When CaSrSTe (R3m, rhombohedral) is calculated with RPA@r2SCAN, the ΔH_f is -2.19 eV/atom. We ran HSE06 on CoPtAl2 (R3, rhombohedral) (remark: doubtful: it includes the strain energy of another functional's geometry) and found that its ΔH_f is -0.69 eV/atom. We ran HSE06 on Cd6S2SeTe3 (P3m1, trigonal) and found that its lattice parameter a is 4.429 Å, its c-axis length is 21.78 Å, its mass density is 5.386 g/cc, its average nearest-neighbor distance is 2.654 Å, its minimum first-shell coordination distance d_min of Se is 2.658 Å and its longest Se bond length in the first coordination shell is 2.689 Å. When Fe2PtPd3Ir2 (Pmmm, orthorhombic) is calculated with r²SCAN, the V/N is 14.3 Å³ per atom. We ran TASK on YGaAl2N4 (C2/m, monoclinic) (in the InGaAl2N4 lattice) and found that its m_e* is 0.45 m_e. When CsNa2Cl3 (P-3m1, trigonal) is calculated with r²SCAN, the elastic Debye temperature θ_D is 223.7 K. When Cu2NiO2 (C2/c, monoclinic) (moments aligned in the same direction) is calculated with r2SCANh, the maximum local spin moment is 1.615 Bohr magnetons. We ran HISS on C12Cl8N4O2 (C2/m) and found that its calculated bandgap energy is 2.26 eV. We ran PET-MAD-S 1.6 (machine-learned potential) on LaAg2Ga2 (I4/mmm) and found that its frequency of the lowest Γ-point optical mode (negative values denote imaginary frequencies) is 68.30 1/cm. When Hf3Co2Li3 (P-62m, hexagonal) (in the Hf3Co2Cu3 lattice) is calculated with r²SCAN, the density of states within about 0.2 eV of the Fermi energy is 0.685 states/eV per atom. When LiScTi2O6 (R3, rhombohedral) is calculated with r2SCAN+rVV10 (remark: doubtful: it includes the strain energy of another functional's geometry), the ΔH_f is -3.37 eV/atom. When NiCu (P3m1) (at 4 GPa) is calculated with LDA, the density of states within about 0.2 eV of the Fermi energy is 1.119 states/eV per atom, the Fermi velocity averaged over the Fermi surface is 2.510 10⁵ m/s, the near-E_F spin polarization is -54.60 % and the maximum local spin moment is 0.382 Bohr magnetons.